First-principles data

Q: What does r2SCAN meta-GGA give for Ca1 I6 K1 Sb1(11-20) (space group P312, #149) (3.9 Å thick)?
A: The surface energy is 0.2 J/m2.

Q: What does MACE-MPA-0 (machine-learned potential) give for As2 Ba1 La1 Ni2(11-20) (space group P-3m1, #164) (8.2 Å thick)?
A: The surface energy is 0.9 J/m2.

Q: What does DFT (PBEsol) give for the (100) surface of Mg2PtPd3 (space group Cmmm) (4.0 Å film)?
A: The surface energy is 1.7 J/m2.

Q: What does WC give for the (110) surface of Al2SiS (space group I-42d) (11.7 Å film) (remark: doubtful: it includes the strain energy of another functional's geometry)?
A: The surface energy is 0.8 J/m2.

Task: estimate the EAM (force field) result for Ag3 Pt1(010) (space group C2/m, #12) (4.2 Å thick).
Answer: surface energy 1.5 J/m2

Q: What does MACE-MPA-0 (machine-learned potential) give for the (010) surface of NiPS (space group P21/c) (10.9 Å film)?
A: The surface energy is 0.5 J/m2.

Q: What does HSE03 give for Au2 Ta3(001) (space group I4/mmm, #139) (22.8 Å thick) (remark: doubtful: it includes the strain energy of another functional's geometry)?
A: The surface energy is 1.8 J/m2.

Task: estimate the r2SCAN meta-GGA result for Cr1 V1(110) (space group Imma, #74) (4.7 Å thick).
Answer: surface energy 3.4 J/m2